Calculated properties

We ran PBEsol on PdNiF6 (#148) (90° spin spiral) and found that its maximum site-projected spin moment is 1.503 Bohr magnetons and its total energy relative to the ferromagnetically initialised calculation is 9.485 meV per Ni atom.
When HfTaMn2 (#225) is calculated with r²SCAN, the calculated energy band gap is 0.00 eV.
We ran PBEsol on alpha-Li3N (remark: doubtful) and found that its electron effective mass is 0.31 m_e.
When Cd2SiO4 (#55) is calculated with HSE06, the calculated Eg^dir is 2.623 eV.
When SnGe3Te4 (R-3m) is calculated with PBEsol, the atomic volume is 27.0 Å³/atom.
When YScN2 (#12) (-1.5% axial strain in the [010] direction) is calculated with r²SCAN, the atomic volume is 13.0 Å³/atom.
When SrAg2SnS3Se (#4) is calculated with vdW-DF-cx (remark: doubtful: it includes the strain energy of another functional's geometry), the E_f is -0.83 eV atom⁻¹.
We ran PET-OMAD-S (machine-learned potential) on Ag8In (#139) and found that its elastic constant C44 is 45.77 GPa, its Poisson's ratio νH in the Hill approximation is 0.349, its longitudinal wave velocity of the polycrystalline aggregate is 3.830 km/s, its polycrystalline shear wave velocity is 1.845 km/s and its Debye temperature from elastic constants is 239.8 K.
We ran LDA on CdBi2S4 (#166) and found that its elastic constant C13 is 44.30 GPa, its elastic constant C33 is 73.49 GPa, its elastic constant C44 is 39.24 GPa and its Poisson's ratio νH in the Hill approximation is 0.282.
When Pb3ZnS2Se2 (#156) is calculated with vdW-DF (remark: doubtful: it relaxed to a cell whose proportions differ from the given one's by over 8%), the E_f is -0.62 eV atom⁻¹.
When Fe3Pt2Ni (#12) (pressurized to 9 GPa) is calculated with PBEsol, the atomic volume is 12.2 Å³/atom.
When KTl2TaSe4 (#121) is calculated with GAM, the elastic constant C44 is 2.30 GPa.
When InAl2As2Sb (#8) is calculated with mBEEF, the calculated Eg^dir is 1.279 eV.
We ran PBEsol on Co7Pb (#139) (remark: without LO-TO splitting) and found that its highest optical phonon frequency at Γ is 265 cm-1.
As measured, Kr (solid, Fm-3m) has an exciton binding energy of 1.5 eV (Frenkel exciton ground state) and a refractive index of 1.346 (at 546.1 nm, solid at the triple point). We ran G0W0+BSE on Kr (Im-3m) and found that its binding energy of the first direct exciton is 2.085 eV, its energy of the lowest optically active exciton is 9.233 eV and its real part of the complex refractive index at 589 nm with excitonic effects is 1.378.
We ran rVV10 on C2H6Zn (#14) and found that its electron effective mass is 0.65 m_e.
When NbRu5Al4 (#123) (pressurized to 3 GPa) is calculated with r²SCAN, the DOS within ~0.2 eV of EF is 0.575 states/eV per atom.
When Pd2CoNiSb8 (#2) (+0.75% equibiaxial strain in (001)) is calculated with PBEsol, the DOS within ~0.4 eV of EF is 0.473 states/eV per atom, the ΔE vs. the undeformed cell is 1.547 meV atom⁻¹ and the average in-plane stress (tensile positive) is 1.398 GPa.
We ran PBEsol on AlGa2N2P (#156) and found that its E_f is -0.57 eV atom⁻¹.
We ran HSE06 on Zn2VSe4 (I-4) (-1.2% biaxial strain in the (001) plane) and found that its total magnetic moment per atom is 0.14 Bohr magnetons per atom.
We ran PET-OMat-S (machine-learned potential) on Pt5Ge (#65) (remark: without LO-TO splitting) and found that its highest optical phonon frequency at Γ is 174 cm-1.
We ran SevenNet-l3i5 (machine-learned potential) on Hf5Mo2 (#139) and found that its isotropic shear modulus μ (Hill approximation) is 23.21 GPa, its E_Hill is 65.51 GPa, its elastic constant C11 is 171.8 GPa, its elastic constant C12 is 105.1 GPa, its elastic constant C13 is 107.1 GPa and its elastic constant C33 is 134.3 GPa.
We ran PBEsol on Co3Pt2PdNi2 (Pmmm) and found that its total magnetic moment per atom is 1.01 Bohr magnetons per atom.
When CsRb3P2Cl10 (#25) is calculated with HSE06, the calculated Eg^dir is 4.122 eV.